Simulation summary

formula & space group & system & experiment & functional & remark & result \\
\hline
Ga₂Li₂S₃Te & #5 & - & - & the study of doping limits (r2SCAN+rVV10, against HSE06's band edges) & - & n-type Fermi-level limit below EC 0.98 eV; Fermi-level limit for hole doping, measured upward from the top of the valence band 0.67 eV; min(n-type doping limit below CBM, p-type doping limit above VBM) 0.67 eV \\
BiTaO4 & Pnna & Sn on Ta's site & - & r2SCAN, against HSE06's band edges & - & donor energy level below the bottom of the conduction band 3.90 eV; acceptor charge transition level referenced to the VBM 0.69 eV; energy separation between the deepest defect level and the nearest band edge 0.69 eV \\
α-MnMoO4-type CrO₄V & #12 & (110)-oriented surface & - & r2SCAN+U & - & E_ads (H₂O, metal/metalloid ion site) -1.02 eV; E_ads (NH₃, metal/metalloid ion site) -1.34 eV; E_ads(H₂O) − E_ads(NH₃) on a metal or metalloid ion 0.32 eV \\
Hg4Te3S & P-4m2 & - & - & HSE06 & - & calculated energy band gap 0.0 eV \\
Ba4ZrO6 & R-3c & - & - & a fit to the RPA's screening (on r2SCAN's bands) & - & inverse range of the dielectric screening 1.36 Å⁻¹ \\
BaGaMg₂Si & #107 & (112)-oriented surface & - & r2SCAN & on the Si side of (112), next to Ba, Mg and Si & adsorption energy ΔE_ads of H₂ dissociated into neighboring fragments, calculated with r2SCAN -1.19 eV \\
mullite-type Al₅BO₉ & - & (010)-oriented surface & - & band alignment in G0W0 (on r2SCAN's bands) & a learned potential puts a cut that couldn't be used 0.18 J/m² lower & ionization energy (G0W0) 10.86 eV; electron affinity χ of the lowest-energy surface from G_0W_0 2.51 eV \\
Ga₂Mn₂Se₅ & #164 & - & - & r2SCAN+rVV10 & - & net magnetic moment μ 0.0 Bohr magnetons per atom \\
Cs2Pd2Au & R-3m & - & - & r2SCAN & - & density 5.33 g/cc; decomposition energy (negative if stable) -7 meV per atom; cohesion energy 2.78 eV atom⁻¹; D(EF) 0.51 per eV per atom \\
O₆Pb₂TiZr & #99 & interstitial Li (Liᵢ) & - & r2SCAN & may include the filling of a band & binding energy for single-Li insertion -0.09 eV; insertion voltage V_ins (one Li atom added) -0.09 V \\
tsumoite (BiTe) & - & - & density 8.16 g/cm³ (tsumoite, natural mineral, directly measured) & vdW-DF-cx & - & density 8.25 g/cc; decomposition energy (negative if stable) 4 meV per atom; D(EF) 0.02 per eV per atom \\
As₄Be₈GeP₁₂Si₇ & #1 & - & - & HSE06 & - & atomic volume 17 A^3/atom \\
N₆Sc₈Zr & #12 & - & - & r2SCAN & - & density 4.19 g/cc; decomposition energy (negative if stable) 39 meV per atom; cohesion energy 6.17 eV atom⁻¹; D(EF) 0.37 per eV per atom \\
C₄NTi₄W & #166 & - & - & r2SCAN & - & density 7.25 g/cc; decomposition energy (negative if stable) 51 meV per atom; cohesion energy 7.19 eV atom⁻¹; D(EF) 0.33 per eV per atom \\
HgMgSe₂ & #115 & (001)-oriented surface & - & r2SCAN+rVV10 & - & E_surf 0.3 J/m^2 \\
CdHf₄N₃ & #194 & - & - & r2SCAN & - & net magnetic moment μ 0.0 Bohr magnetons per atom \\